{"compound": "monoclinic gallium oxide", "system": "Hf_Ga-N_O complex, in its lowest form at each charge", "method": "r²SCAN", "remark": "the pair may not be bound; the supercell may bias an open shell's anisotropy; not checked against measurements", "strain derivative of the defect formation energy, dE_f/dε, for biaxial tension in the (001) plane, q = +1, EF at the VBM [meV/%]": -203, "first derivative of the defect formation energy with respect to tensile strain, [100] uniaxial stress, q = +1, Fermi level pinned at the top of the valence band [meV/%]": -52}
{"compound": "monoclinic HfO2", "space_group": "P21/c", "system": "In on Hf's site next to Nb on Hf's site, in its lowest form at each charge", "method": "HSEsol", "remark": "the supercell may bias an open shell's anisotropy; not checked against measurements", "strain derivative of the defect formation energy, dE_f/dε, for biaxial tension in the (001) plane, q = +1, EF at the VBM [meV/%]": 43, "first derivative of the defect formation energy with respect to tensile strain, [100] uniaxial stress, q = +1, Fermi level pinned at the top of the valence band [meV/%]": 30}